* orthorhombic Pt$_{10}$YLa (space group Pmmm, No. 47): r2SCAN average Bader volume per La atom 19.9 Å3, average Bader volume per Y atom 15.1 Å3, average Bader volume per Pt atom 18.5 Å3
* tetragonal Ga$_{5}$Ni (space group I4/mcm, No. 140): r2SCAN average Bader volume per Ni atom 13.5 Å3, average Bader volume per Ga atom 16.2 Å3
* Cu3TiCl2F6 (space group P-1): r²SCAN+U average Bader volume per Cu atom 15.1 Å3, average Bader volume per Ti atom 6.5 Å3, average Bader volume per Cl atom 30.7 Å3, average Bader volume per F atom 14.9 Å3
* monoclinic W$_{2}$As$_{3}$ (space group C2/m, No. 12): r2SCAN average Bader volume per W atom 15.0 Å3, average Bader volume per As atom 19.1 Å3
* V2Se3 (space group P-1): r2SCAN average Bader volume per V atom 10.6 Å3, average Bader volume per Se atom 26.9 Å3
* triclinic PdMgLi$_{2}$F$_{6}$ (space group P1, No. 1): r2SCAN average Bader volume per Li atom 3.1 Å3, average Bader volume per Mg atom 4.5 Å3, average Bader volume per Pd atom 16.5 Å3, average Bader volume per F atom 14.3 Å3
* triclinic Al$_{2}$LaB$_{28}$ (space group P1, No. 1): r2SCAN average Bader volume per La atom 17.3 Å3, average Bader volume per Al atom 5.5 Å3, average Bader volume per B atom 8.0 Å3
* C6H7Cl2N (space group P21/c): r²SCAN+rVV10 average Bader volume per C atom 10.1 Å3, average Bader volume per H atom 5.3 Å3, average Bader volume per N atom 13.3 Å3, average Bader volume per Cl atom 32.7 Å3
* tetragonal Ga$_{6}$MoHf (space group P4/mmm, No. 123): r2SCAN average Bader volume per Hf atom 14.4 Å3, average Bader volume per Mo atom 17.2 Å3, average Bader volume per Ga atom 15.8 Å3
* orthorhombic CuCoY$_{2}$Ge$_{4}$ (space group Amm2, No. 38): r2SCAN average Bader volume per Y atom 15.8 Å3, average Bader volume per Co atom 14.3 Å3, average Bader volume per Cu atom 14.9 Å3, average Bader volume per Ge atom 20.6 Å3
* monoclinic Sc$_{2}$Se$_{2}$S (space group C2/m, No. 12): r2SCAN average Bader volume per Sc atom 10.6 Å3, average Bader volume per Se atom 32.6 Å3, average Bader volume per S atom 32.2 Å3
* hexagonal Ir$_{6}$MnCr (space group P$\bar{6}$m2, No. 187): r2SCAN average Bader volume per Cr atom 8.8 Å3, average Bader volume per Mn atom 8.8 Å3, average Bader volume per Ir atom 15.4 Å3
* monoclinic Mn$_{2}$K$_{2}$O$_{3}$ (space group P2$_{1}$/c, No. 14): r²SCAN+U average Bader volume per K atom 18.6 Å3, average Bader volume per Mn atom 12.6 Å3, average Bader volume per O atom 16.4 Å3
* monoclinic C$_{9}$H$_{20}$Cl$_{4}$N$_{4}$O$_{2}$Si (space group P2$_{1}$, No. 4): r²SCAN+rVV10 average Bader volume per N atom 11.8 Å3, average Bader volume per H atom 6.0 Å3, average Bader volume per Si atom 3.7 Å3, average Bader volume per C atom 9.2 Å3, average Bader volume per O atom 14.9 Å3, average Bader volume per Cl atom 31.1 Å3
* cubic Al$_{12}$Tc (space group Im$\bar{3}$, No. 204): r2SCAN average Bader volume per Tc atom 37.5 Å3, average Bader volume per Al atom 14.3 Å3
* C14H18N2O4 (space group P-1): r²SCAN+rVV10 average Bader volume per C atom 8.6 Å3, average Bader volume per H atom 5.3 Å3, average Bader volume per O atom 17.6 Å3, average Bader volume per N atom 8.7 Å3
* Ag2CdF4 (space group Cmmm): r2SCAN average Bader volume per Ag atom 20.2 Å3, average Bader volume per Cd atom 14.2 Å3, average Bader volume per F atom 14.2 Å3
* monoclinic Bi$_{6}$Au$_{2}$PdNi (space group P2$_{1}$/c, No. 14): r²SCAN+rVV10 average Bader volume per Ni atom 14.9 Å3, average Bader volume per Pd atom 19.8 Å3, average Bader volume per Au atom 24.0 Å3, average Bader volume per Bi atom 27.2 Å3
* tetragonal AlBe$_{2}$LiTe$_{4}$ (space group I$\bar{4}$2m, No. 121): r²SCAN+rVV10 average Bader volume per Li atom 3.6 Å3, average Bader volume per Be atom 3.2 Å3, average Bader volume per Al atom 8.2 Å3, average Bader volume per Te atom 46.5 Å3
* orthorhombic C$_{6}$HF$_{3}$N$_{4}$ (space group P2$_{1}$2$_{1}$2$_{1}$, No. 19): r²SCAN+rVV10 average Bader volume per C atom 7.6 Å3, average Bader volume per H atom 2.3 Å3, average Bader volume per N atom 18.6 Å3, average Bader volume per F atom 14.9 Å3
* monoclinic NaPbO$_{5}$As (space group C2/c, No. 15): r2SCAN average Bader volume per Na atom 8.9 Å3, average Bader volume per Pb atom 13.8 Å3, average Bader volume per As atom 7.8 Å3, average Bader volume per O atom 15.8 Å3
* tetragonal Ga$_{2}$Co$_{5}$Mn (space group I4/mmm, No. 139): r2SCAN average Bader volume per Mn atom 10.3 Å3, average Bader volume per Co atom 11.8 Å3, average Bader volume per Ga atom 11.9 Å3
* CsIr2Sb2 (space group I4/mmm): r²SCAN+rVV10 average Bader volume per Cs atom 35.0 Å3, average Bader volume per Ir atom 22.6 Å3, average Bader volume per Sb atom 28.1 Å3
* Zr3Pt3ZnIn2 (space group Amm2): r2SCAN average Bader volume per Zr atom 14.2 Å3, average Bader volume per Pt atom 24.9 Å3, average Bader volume per Zn atom 14.0 Å3, average Bader volume per In atom 19.1 Å3
* triclinic C$_{8}$H$_{10}$CuN$_{8}$O$_{6}$ (space group P$\bar{1}$, No. 2): r²SCAN+rVV10 average Bader volume per Cu atom 10.4 Å3, average Bader volume per C atom 8.8 Å3, average Bader volume per O atom 15.1 Å3, average Bader volume per N atom 12.4 Å3, average Bader volume per H atom 4.7 Å3
* monoclinic Na$_{2}$RbCsBr$_{4}$ (space group P2/m, No. 10): r²SCAN+rVV10 average Bader volume per Cs atom 38.0 Å3, average Bader volume per Rb atom 29.4 Å3, average Bader volume per Na atom 10.2 Å3, average Bader volume per Br atom 45.2 Å3
* Na3ScRh2O6 (space group C2/m): r2SCAN average Bader volume per Na atom 7.6 Å3, average Bader volume per Sc atom 8.3 Å3, average Bader volume per Rh atom 12.2 Å3, average Bader volume per O atom 12.7 Å3
* monoclinic HfPu$_{2}$Cs$_{3}$Te$_{6}$ (space group C2/m, No. 12): r²SCAN+rVV10 average Bader volume per Cs atom 40.0 Å3, average Bader volume per Pu atom 24.4 Å3, average Bader volume per Hf atom 15.8 Å3, average Bader volume per Te atom 47.1 Å3
* Chevrel-phase Mo$_{6}$YS$_{8}$: r2SCAN average Bader volume per Y atom 15.4 Å3, average Bader volume per Mo atom 13.2 Å3, average Bader volume per S atom 22.3 Å3
* orthorhombic PtPdYCa (space group Amm2, No. 38): r2SCAN average Bader volume per Ca atom 13.5 Å3, average Bader volume per Y atom 16.2 Å3, average Bader volume per Pd atom 28.8 Å3, average Bader volume per Pt atom 31.5 Å3
* orthorhombic Ru$_{6}$Zr$_{5}$Hf (space group Immm, No. 71): r2SCAN average Bader volume per Hf atom 13.2 Å3, average Bader volume per Zr atom 13.0 Å3, average Bader volume per Ru atom 21.5 Å3
* tetragonal AlMn$_{3}$Ti$_{2}$ (space group P4/mmm, No. 123): r2SCAN average Bader volume per Ti atom 11.2 Å3, average Bader volume per Mn atom 17.3 Å3, average Bader volume per Al atom 13.2 Å3